crystal; symmetry; case; theory; remark; result
rutile stannic oxide; P4_2/mnm, #136; Al–Ga complex (AlSn–GaSn), lowest-energy configuration for each charge state; DD-r2SCAN; "the pair may not be bound; not checked against measurements"; "minimum principal component of the elastic dipole tensor, charge state -2, Fermi level at the valence band maximum (positive for expansion) -21.9 eV; P_2 (principal elastic dipole components ordered P_1 ≤ P_2 ≤ P_3, positive = expansive), q = -2, E_F = E_VBM -13.5 eV; P_max(q = -2, E_F = E_VBM), largest eigenvalue of the elastic dipole tensor (positive = expansion) -12.9 eV"
amorphous oxide of In and Ga in the atomic ratio 3:1; -; In atom (bonded to 5 O at 2.07 to 2.28 Å), sample 6, generated by quenching, no defect introduced; LAK on r2SCAN geometries; "such values missed their lab check, which had only other elements; a learned potential made the glass"; QCC C_Q for In-115 -266 MHz
β-Si3N4(0001) (NH2: 6.0 nm⁻², NH: 6.0 nm⁻²); -; "band of the C-C stretch of CH bonded to two C and Ru (the lower in wavenumber of 2 such; one mode per cell) at the reacting site after the step N-H* + RuCp2 → N-Ru(C5H5)* + CpH, supercell cross-section 1.5 nm²"; DFT-PBEsol; "not checked against measurements; the product may have lower forms; rough, from few k-points"; integrated IR absorption intensity per cell, summed over both in-plane polarisations 6.1 km/mol
ionization equilibrium [Pd(C5H7O2)(H2O)2]⁺ ⇌ H⁺ + [Pd(C5H7O2)(OH)(H2O)] in aqueous media; -; ligand, in any protonation state: acetylacetonate; ωB97M-V/C-PCM//B3LYP-D4 with no outer waters and a literature proton hydration energy; "the same calculation in ωB97M-V/SMD missed its lab check; a structure keeps a stray imaginary mode"; acid dissociation constant (pKa) at 25 °C 2.2
gaseous Ni(Me-amd)2⁺; -; doublet, cation of: bis(N,N'-dimethylacetamidinato)nickel; B2GP-PLYP-D3(BJ)//ωB97X-D3(BJ); "spin-contaminated; an electronic state is unsure"; quartet–doublet electronic energy gap (E_Q − E_D) 0.51 eV
α-cristobalite SiO2(101) with 4.9 single silanols per nm²; -; "surface O atom (bonded to Si, and to Zn of the adsorbate; 0.2 Å below the adsorbate-free surface's top heavy atom) beside the adsorbed product of the step O-ZnMe* + O3 → O-Zn(OOOMe)* (earlier: ZnMe2 binds at O-H and loses Me as CH4), coverage 0.61 per nm²"; r2SCAN+rVV10; the product may have lower forms; "length of the O–Si bond 1.58 Å; oxygen–zinc bond distance to the adsorbate 1.80 Å"
H2O2 adsorbed on bare bixbyite In2O3(111); -; coverage 0.56 per nm², reacted: split into O2H (on In) and H (on O), 1 O-H bond opened; RPBE-D3//r2SCAN+rVV10; other products may be lower; reactive chemisorption energy, gas-phase reference (negative = exothermic) -1.60 eV
Ru2Al3; I4/mmm; randomly placed Ru atoms on Al sites, 3.0 per 100 lattice sites, or 5% of the Al sites, begun with parallel moments; DFT-PBEsol; relaxed without spin; "RMS atomic displacement from lattice sites 0.05 Å; largest principal lattice strain in any cell vs. the perfect crystal at the same volume (±2 points) 1.3 %"
O-enriched TiN(001)/monoclinic ZrO2(010)/TiN(001) heterostructure (O excess of 5.5 nm⁻²); -; "added O atom (bonded to 5 Ti at 2.07 to 2.31 Å; in the electrode's outer plane) at O on N's site (in the electrode's outer plane) in a stack"; DFT-r2SCAN; one small model of the interface; ground-state QTAIM charge of O -1.36 e
(01-12) surface of InF3; -; reaction In(SCH3)* + F* + CH3SH(g) → In(SCH3)2* + HF(g) at a top In atom (originally bonded to 6 F), 1.17 nm^2 surface supercell; RPBE//r2SCAN+rVV10; not checked against measurements; reaction energy of ligand uptake 0.40 eV
beta-gallium(III) oxide; C2/m, #12; Fe–N complex (FeGa–NO), charge +1, spin 5/2, on the Ga site with 6 O at a mean 2.00 Å and the O site with 3 Ga at a mean 1.87 Å, about Cs symmetry, nucleus: Fe with 5 O at 1.94 to 2.13 Å and 1 N at 2.09 Å, part of the defect and with the most spin; PBEsol on HSE06 geometries; -; atomic spin population (Voronoi partitioning) 4.011 electrons
clean Ir(111); -; ordered monolayer of the amine C12H27N (R-NH2 → RNH2*, R = dodecyl), 1-molecule cell, 5.24 molecules/nm²; rev-vdW-DF2; not checked against measurements; surface work function prior to functionalisation 5.79 eV
chlorine-terminated m-HfO2(-111) with a Cl surface density of 9.2 nm⁻²; -; ligand transfer Cl* + Hdmae → dmae* + HCl (dmae = 2-dimethylaminoethoxide), which hands dmae to a top Hf atom (originally bonded to 4 O and 3 Cl), 1.31 nm^2 surface supercell; RPBE//r2SCAN+rVV10; "not checked against measurements; a far lower form of the product probably exists; includes the strain of a crowded layer"; "reaction energy from the separated reactants to the separated products 0.62 eV; energy of reaction from the isolated reactants to the adsorbed products, without desorption 0.68 eV; desorption energy (E_des) of the gas-phase product -0.06 eV"
CHCHCHCHCCH(ads) → CHCCHCHCCH(ads) + H(ads) on the W(110) surface; -; -; rev-vdW-DF2; not checked against measurements; reaction energy with each species adsorbed separately -1.10 eV
gas-phase reaction of Ga(CH3)3 with (CH3)2NNH2 to form Ga(CH3N(CH3)NH)(CH3)2 by proton transfer and CH4 elimination; -; -; transition-state theory with Eckart tunneling on ωB97M-V//ωB97X-D3(BJ); this method missed its lab check on rates; "log10 of the per-collision reaction probability at 100 °C in the high-pressure limit -13.6; log10 of the per-collision reaction probability at 200 °C in the high-pressure limit -12.1; log10 of the per-collision reaction probability at 300 °C in the high-pressure limit -11.0; log10 of the per-collision reaction probability at 400 °C in the high-pressure limit -10.2"
initially clean cubic TaN(100) with 10.4 nm⁻² of N replaced, each by 2 O; -; 0.77 nm^2 surface supercell; r2SCAN+rVV10; "a rebuilt layer, which a real surface needn't reach; r2SCAN+rVV10's magnetism here may be an artefact; the slab may be too thin; the starting surface has a lower form"; "mean atoms-in-molecules (AIM) charge by Bader partitioning for added O with Ta coordination number 2 -1.16 e; r(O-Ta), average bond length for added O atoms bonded to 2 Ta 1.929 Å"
V2N; P-31m; Mo migration by the vacancy mechanism, on V's site, paired with a vacancy of V; RPBE on r2SCAN geometries; "not checked against measurements; a lower path may be missing; activation energies built on it missed their lab check"; "E_m in the (001) plane 2.57 eV; upper bound on the 3D migration barrier 3.11 eV; highest saddle-point energy for solute jumps, relative to the most stable solute–vacancy pair 2.50 eV"
Al3 Ir1; P6_3/mmc, #194; freestanding (0001) thin film (t = 1.93 nm), 15 atomic planes, both surfaces ending in Al 1.32 Å above the adjacent Al/Ir plane as cut, [1-100] transport direction, at 300 K; PBEsol on rescaled r2SCAN geometries; not checked against measurements; "ballistic conductance per unit width 8.83 G₀/nm; ballistic electrical conductance divided by cross-section area 0.354 ×10¹⁵ S/m²; ballistic conductance per unit area relative to bulk 1.34; conductivity ratio σ/σ_bulk assuming equal, constant relaxation times 1.37; ratio of majority-spin to total ballistic conductance 62 %"
GaP:Si (F-43m, [Si] = 1.5×10²¹ cm⁻³, 6.25% of the Ga sublattice); -; neutral dopants on a regular lattice, r2SCAN cell of the dopant-free crystal; DFT-r2SCAN; "not checked against measurements; rough, as the carriers share unlike valleys"; "average linear lattice strain if the cell were allowed to relax -0.241 %; doping-induced linear strain coefficient β (ε = βN) -1.56 Å3; theoretical ΔE_g from dopant-induced strain only -0.012 eV"
TaP; I41md; NbAs-type structure; DFT-r2SCAN; -; "QTAIM atomic charge of Ta surrounded by 6 P 1.29 e; QTAIM atomic charge of P surrounded by 6 Ta -1.29 e"
amorphous SiO2 on the (001) surface of β-Ga2O3; -; "O atom (bonded to 2 Ga at 1.77 to 1.82 Å with an angle of 144°; 1.1 Å into the β-Ga2O3 from the interface) in a stack"; r2SCAN ΔSCF on HSE06 geometries; "atoms' shifts narrowly missed their lab check; one small model of the interface"; O 1s CLS vs. the average BE in the β-Ga2O3 interior -0.79 eV
Al1 N1 Ti2; P6_3/mmc, #194; Mn diffusion by exchange with a vacancy, occupying the Al lattice site, associated with a missing Al atom; DFT-r2SCAN; "this method missed its lab check; diffusion in real samples may be far faster"; diffusion activation energy at the equilibrium vacancy concentration, bulk Al reference 4.07 eV
α-Al2O3(0001), hydroxylated, 15.3 bridging OH groups/nm²; -; "reaction O-H* + (O)2SiHCl* → (O)3SiH* + HCl (later ligand exchange; following O-H* + SiHCl3 → O-SiHCl2* + HCl and then O-H* + O-SiHCl2* → (O)2SiHCl* + HCl; the grafted Si is bonded to two O of the surface), periodic surface cell, 1.37 nm²"; HSE06-D3(BJ)//r2SCAN+rVV10; "r2SCAN+rVV10 missed its lab check on barriers; the saddle covers only part of the step"; "forward activation energy 0.74 eV; overall energy barrier including desorption (largest rise from any state to a later one) 0.90 eV"
reaction Al(CH3CH(CH2)CH3)3Cl* → Al(CH3CH(CH2)CH3)2Cl* + CH3CH(CH2)CH3* on Al/Cu-terminated η2-CuAl(001) (axes b < c < a); -; -; rev-vdW-DF2; this method puts whole depositions too far uphill; reaction energy with each species adsorbed separately -0.84 eV
Ge (germanium); -; substitutional Mn dopant (MnGe), at the measured lattice, charge -1, spin 2, about Cs symmetry, nucleus: Mn with 4 Ge at 2.46 to 2.50 Å, part of the defect and with the most spin; r2SCAN on HSE06 geometries; "transition-metal guests' couplings missed their lab check; the orbital term is left out, and may be large"; "⁵⁵Mn isotropic hyperfine coupling constant 10.3 MHz; axial hyperfine constant b(⁵⁵Mn) (A∥ = A_iso + 2b) -8.46 MHz"
amorphous In-Ga oxide (In:Ga = 1:2); -; O atom (bonded to 3 Ga at 1.91 to 2.00 Å), defect-free, quenched sample 3; r2SCAN with semicore states; "such values missed their lab check; a learned potential made the glass"; ¹⁷O quadrupolar coupling constant C_Q 5.55 MHz
monoclinic zirconium dioxide; -; Ca–N complex (CaZr–NO), charge +2, spin 1/2, on the O site with 3 Zr at a mean 2.09 Å, about C1 symmetry, nucleus: O with 1 N at 1.33 Å, 2 Zr at 2.22 to 2.49 Å and 1 Ca at 2.30 Å, 1.33 Å from the atom with the most spin; DFT-HSE06; -; "principal component of A(¹⁷O) with the smallest absolute value 12.4 MHz; ¹⁷O principal hyperfine coupling constant (middle by magnitude) 15.1 MHz; largest-magnitude principal value of the ¹⁷O hyperfine tensor -84.6 MHz; core-polarization contribution to the ¹⁷O isotropic hyperfine coupling constant 25.1 MHz"
interstitial Zn in amorphous La2Si2O7; -; charge state +1, E_F at midgap, averaged over the lowest-energy site of each cell; HSE06 on r2SCAN geometries; "not checked against measurements; a learned potential made the glass; charge or spin leaves the guest in some cells"; solution energy relative to an isolated Zn atom -0.23 eV
near-interface H interstitial in Si3N4/Si(111); -; 2.4 Å into the Si from interface 1, bonded to 1 Si at charge +1, bonded to 1 Si at charge -1; DFT-r2SCAN; "one site in one model; one charge is only metastable; the same calculation in HSE06 missed its lab check"; "defect level (+1/0) above E_V of silicon 1.27 eV; defect level (+1/-1) above E_V of silicon 1.00 eV"
bare Si(111), with adatoms and rest atoms (2×2); -; reacted SiH2Cl2 (split into ClH2Si (on Si) and Cl (on Si)), coverage 0.65 per nm²; r2SCAN on r2SCAN+rVV10 geometries; "the real surface's full reconstruction is left out; other products may be lower"; adsorbate-induced vacuum level shift relative to the adsorbate-free surface 0.18 eV
N-terminated rock-salt TaN(111) / C11b MoSi2(110) junction; -; stacking from bottom to top, 7:3 coincidence cell, strain ≤ 2.6%, close-packed rows rotated by 19° from one crystal to the next; DFT-r2SCAN; "this method missed its lab check; an idealized interface; a layer is distorted or partly rebuilt; counted to the lower form of the bare face"; MoSi2-on-TaN work of adhesion 1.58 J/m2
reaction AlH(CH3)2* → AlH(CH3)* + CH3* on Al/Ni-terminated NiAl(110) precovered with 2.4 acac per nm²; -; 1.64 nm² cell, acac: acetylacetonate; rev-vdW-DF2; "this method missed its lab check on clean surfaces' barriers; an adsorbed state may be short-lived"; E_TS − E_IS, with the adsorbed reactant as initial state 0.38 eV